{"formula": "Al5Ga2InN8", "sg": "P3m1", "case": "neutral missing nitrogen atom (V_N) (site 7 of 8), calculated in a cell of 64 atoms", "xc": "PBEsol", "remark": "doubtful", "net spin moment of the cell [μB]": 0.500, "largest spin moment on one atom [μB]": 0.027}
{"formula": "AlFe2Mn", "sg": "I4/mmm", "xc": "optB88-vdW", "largest spin moment on one atom [μB]": 2.090}
{"formula": "ZrSnK2Se4", "sg": "P2/m", "case": "neutral selenium interstitial (Se_i), calculated in a cell of 32 atoms", "xc": "vdW-DF2", "net spin moment of the cell [μB]": 0.001, "largest spin moment on one atom [μB]": 0.000}
{"formula": "CdSn5Te6", "sg": "C2/m", "xc": "BEEF-vdW", "remark": "doubtful: it includes the strain energy of another functional's geometry", "formation energy [eV per atom]": -0.28}
{"formula": "(010) Mn2La2CGe2 surface", "sg": "C2/m", "case": "10.2-Å-thick slab", "xc": "HISS", "remark": "doubtful", "work function [eV]": 3.50}
{"formula": "Ga5AlPd2Ni8", "sg": "I4/mmm", "xc": "r2SCAN", "formation energy [eV per atom]": -0.40}
{"formula": "Ti5Te", "sg": "Cmmm", "xc": "r2SCAN+SOC", "density of states within about 0.2 eV of the Fermi level [states/eV per atom]": 1.157}
{"formula": "InTi3N", "sg": "C2/m", "case": "silicon substituting for indium (Si_In), substitution level 1/6", "xc": "r2SCAN", "density of states within about 0.4 eV of the Fermi level [states/eV per atom]": 0.584}
{"formula": "(110) CoFeSb4 surface", "sg": "P2/m", "case": "11.2-Å-thick slab", "xc": "HSE06", "net magnetic moment [μB per atom]": 0.33}
{"formula": "(100) IrCs2Cl4Br2 surface", "sg": "I4/mmm", "case": "7.4-Å-thick slab", "xc": "PBEsol", "net magnetic moment [μB per atom]": 0.11}
{"formula": "TaHf2Se3Te3", "sg": "Cm", "case": "neutral tantalum-on-hafnium antisite defect (Ta_Hf) (next to 2 Se and 4 Te), calculated in a cell of 27 atoms", "xc": "r2SCAN+D3(BJ)", "density of states within about 0.4 eV of the Fermi level [states/eV per atom]": 0.372}
{"formula": "Y6CoI10", "sg": "P-1", "case": "neutral Li interstitial, 34-atom cell, from the pure elements", "xc": "PBEsol", "formation energy [eV]": -0.79}